Computed values

single Co adatom on one layer of pseudomorphic Ru on Ta(110)
functional: RPBE
remark: not checked against measurements; it's partly embedded in the top layer; functionals disagree on its spin; the clean slab's structure differs between functionals; the added element's arrangement is assumed
barrier for exchange with a surface atom: 0.550 eV

single Mo adatom on Cu(100) with Cr in a quarter of its top layer
functional: RPBE
remark: not checked against measurements; the program warned about an electronic state; functionals disagree on its spin; the added element's arrangement is assumed
barrier for exchange with a surface atom: 0.559 eV